Task: estimate the rev-vdW-DF2 result for the reaction Ru(PhEt)* + O* → Ru(cyclo[C(CHCH3)CHCHCHCHCH])* + OH* on Ru(10-11) (PhEt: ethylbenzene) (remark: this method missed its lab check; the barrier may be too low, as DFT didn't follow the whole path).
Answer: activation barrier from the separately adsorbed reactants 1.22 eV

Q: What does rev-vdW-DF2 give for the surface step N2H4* + Cl* → NH2NH* + HCl* on an Mo(110) slab carrying 5.3 preadsorbed Cl atoms per nm² (1.12 nm² cell) (remark: this method missed its lab check on clean surfaces' barriers; the layer rearranges into a higher form than its reference, and a lower one may exist)?
A: The activation barrier from the separately adsorbed reactants is 1.36 eV.

Task: estimate the r2SCAN+rVV10//rev-vdW-DF2 result for the surface reaction SiF* + H* → HF* + Si* on the Rh(111) surface (remark: the same calculation in rev-vdW-DF2 missed its lab check; the slab's lower magnetic state isn't used).
Answer: activation barrier from the separately adsorbed reactants 2.55 eV

Q: What does rev-vdW-DF2 give for the step in which adsorbed CH3C(O)NCH and adsorbed O react to give adsorbed CH3C(O)NC and adsorbed OH on Ir(111) (remark: this method missed its lab check)?
A: The activation barrier from the separately adsorbed reactants is 1.47 eV.

Q: What does rev-vdW-DF2 give for the reaction Sc(Cp)* + H* → Sc* + CpH* on Sc/Si-terminated ScSi(010) (axes c < a < b) (remark: this method missed its lab check; the program warned about an electronic state; the saddle is only one stage's, and another may be higher; DFT didn't follow the whole path)?
A: The activation barrier from the separately adsorbed reactants is 2.13 eV.

Task: estimate the optB88-vdW//rev-vdW-DF2 result for the reaction TiH(N(CH3)2)2Cl* + H* → Ti(N(CH3)2)2Cl* + H2* on Al-terminated Al3Ti(110) (remark: the same calculation in rev-vdW-DF2 missed its lab check; the saddle is only one stage's, and another may be higher; DFT didn't follow the whole path).
Answer: activation barrier from the separately adsorbed reactants 0.82 eV

Task: estimate the r2SCAN+rVV10//rev-vdW-DF2 result for the surface reaction TaCl2* + H* → TaCl* + HCl* on the Si-terminated TaSi2(10-12) surface (remark: the same calculation in rev-vdW-DF2 missed its lab check).
Answer: activation barrier from the separately adsorbed reactants 1.64 eV

Q: What does r2SCAN+rVV10//rev-vdW-DF2 give for the reaction CH3C* + O* → CH2C* + OH* on W(110) (remark: the same calculation in rev-vdW-DF2 missed its lab check)?
A: The activation barrier from the separately adsorbed reactants is 1.79 eV.